Calculated properties

Ta2Be3Al [P6_3/mmc], (10-11) surface plane
functional: DFT-r2SCAN
surface energy σ: 2.85 J m⁻²

Ca3RhSn3 [C2/m]
functional: DFT-r2SCAN
E_form of the lowest-energy stoichiometric antisite pair: 1.61 eV

Mn5Co6Al [Cmmm]
functional: DFT-r2SCAN
E_form of the lowest-energy stoichiometric antisite pair: -0.35 eV

Fe4Al3Si [P4/mmm], (103) surface plane
functional: DFT-r2SCAN
E_vac − EF: 4.52 eV

Cd2Ru2O7 [Fd-3m]
functional: DFT-r2SCAN
magnetization M: 0.00 μB/atom

SrLaGa4 [P6/mmm], species: N2
functional: DFT-r2SCAN
energy released on N2 uptake: 2.67 eV per molecule
N2 uptake by weight in the first reaction step: 2.8 %

In2Ga4O9 [P-1]
functional: r2SCAN+rVV10
computed energy band gap: 2.51 eV

nitrosyl fluoride [P2_12_12_1]
functional: r2SCAN+rVV10
V/N: 13.4 Å³/atom